DFT results

At the vdW-DF level, Zr2TaNb2VN2 in No. 107 shows a mean density of states in a window of roughly ±0.4 eV centred on EF of 0.778 states/eV per atom.

At the mTASK level, ordered Hf0.2Zr0.8Se1.4Te0.6 in No. 156 shows a mean density of states in a window of roughly ±0.4 eV centred on EF of 0.119 states/eV per atom.

At the optB88-vdW level, Sc2IrCo in No. 225 (remark: doubtful: it includes the strain energy of another functional's geometry) shows an enthalpy of formation of -0.83 eV/atom.

At the r²SCAN+D3(BJ) level, a sheet of PbCdBr2I2 in No. 12 (3 ML) (remark: doubtful) shows an effective mass of electrons of 1.39 m0.